Calculated properties

Calculations on cod/Ru(0001) (1.59 nm² cell, cod: 1,5-cyclooctadiene) with RPBE//rev-vdW-DF2 (remark: not checked against measurements; a forced packing, past saturation) yield a mean adsorption energy per adsorbate at 3.8 per nm² (negative values mean binding) of 1.02 eV and a mean adsorption energy per adsorbate at 4.4 per nm² (negative values mean binding) of 2.15 eV.
With RPBE//rev-vdW-DF2, we obtain for N(CH$_{3}$)$_{3}$* on Mo(110) (surface cell area 1.12 nm²) a mean adsorption energy per adsorbate at 0.9 per nm² (negative values mean binding) of -0.13 eV, a mean adsorption energy per adsorbate at 1.8 per nm² (negative values mean binding) of -0.04 eV, a mean adsorption energy per adsorbate at 2.7 per nm² (negative values mean binding) of 0.19 eV and a mean adsorption energy per adsorbate at 3.6 per nm² (negative values mean binding) of 0.49 eV.
With r2SCAN+rVV10//rev-vdW-DF2, we obtain for an adlayer of NH3 on Ir(211) (1.09 nm² cell) (remark: at best metastable in rev-vdW-DF2) a mean adsorption energy per adsorbate at 9.1 per nm² (negative values mean binding) of -0.73 eV.
With optB88-vdW//rev-vdW-DF2, we obtain for an adlayer of AlF on Rh(211) (1.07 nm² cell) (remark: not checked against measurements; lies above a mixture of thinner and denser layers in rev-vdW-DF2) a mean adsorption energy per adsorbate at 3.7 per nm² (negative values mean binding) of -3.76 eV, a mean adsorption energy per adsorbate at 6.6 per nm² (negative values mean binding) of -3.81 eV, a mean adsorption energy per adsorbate at 7.5 per nm² (negative values mean binding) of -3.73 eV, a mean adsorption energy per adsorbate at 9.4 per nm² (negative values mean binding) of -3.73 eV, a mean adsorption energy per adsorbate at 12.2 per nm² (negative values mean binding) of -3.56 eV and a mean adsorption energy per adsorbate at 13.1 per nm² (negative values mean binding) of -3.48 eV.